DFT results

We ran rev-vdW-DF2 on PbGeSi [P3m1] and found that its calculated bandgap is 0.00 eV.

We ran LDA on ordered In0.125Ga0.875P [P3m1] (+2% biaxial strain in the (0001) plane) and found that its calculated bandgap is 0.59 eV.

We ran PBEsol on ordered Ba0.5Sr0.5HfO3 [Fm-3m] (-1.5% biaxial strain in the (001) plane) and found that its calculated bandgap is 3.68 eV.

When Mg5ZnO6 [C2/m] (-3.6% uniaxial strain along [100], other dimensions held) is calculated with HSE06@PBE, the calculated bandgap is 5.77 eV.

When AlInO3 [P63/mmc] is calculated with HSEsol, the calculated bandgap is 3.67 eV.

We ran GLLB-SC on w-BN [P63mc] (+3% biaxial strain in the (0001) plane) and found that its calculated bandgap is 8.00 eV. Experiment gives unstrained BN (h-BN, P63/mmc) a band gap of 6.1 eV.

When HFeSe2 [Pnnm] (+1.6% biaxial strain in the (001) plane) is calculated with PBEsol, the calculated bandgap is 0.00 eV.

We ran HSE06 on HfZr2SnO8 [Pmm2] (on the lattice of HfZr2TiO8) and found that its calculated bandgap is 4.13 eV.

When ordered MgSn0.5Ge0.5O3 [R3] is calculated with HSE06, the calculated bandgap is 4.65 eV.

We ran PBE0@PBE on ordered K0.5Li0.5TaO3 [R3] and found that its calculated bandgap is 5.35 eV.

We ran HSE06@PBE on PbCl2 [P42/mnm] (on the lattice of CaCl2) and found that its calculated bandgap is 3.30 eV. As measured, unstrained PbCl2 (orthorhombic, Pnma) has a band gap of 4.86 eV (5 K, from n=1 and n=2 excitons, assumed hydrogenic, exciton series).

We ran HSE06@PBE on K3SI [R3] and found that its calculated bandgap is 2.71 eV.